Computed values

DFT-r2SCAN predicts that La2Hf3 (Cmcm, no. 63) has a compression modulus of 40 GPa. DFT-r2SCAN predicts that LuAg4Sc3S8 (Pm, no. 6) has a crystal density of 5.07 g/cm^3, a ΔE vs. competing phases of 15 meV per atom and an E_coh of 4.64 eV/atom. r2SCAN+rVV10 gives a (110)-oriented surface of Mg2ZnWN4 (Pmn2_1, no. 31) an ionization energy of 5.19 eV. DFT-r2SCAN gives zircon-type gadolinium chromate(V) a crystal density of 5.57 g/cm^3, a ΔE vs. competing phases of -14 meV per atom and an E_coh of 5.94 eV/atom. DFT-r2SCAN gives Ba7Nb6O21 (R-3m) a compression modulus of 137 GPa. DFT-r2SCAN predicts that LiAlC (P6_3mc, no. 186) (without spin polarization) has a crystal density of 2.60 g/cm^3 and an E_coh of 4.33 eV/atom. r2SCAN+rVV10 predicts that KBaLuH6 (P-6m2) has a crystal density of 4.64 g/cm^3, a ΔE vs. competing phases of 41 meV per atom and an E_coh of 2.98 eV/atom. r2SCAN+rVV10 gives Ta2Pt3Se4S4 (Pbam) a compression modulus of 47 GPa.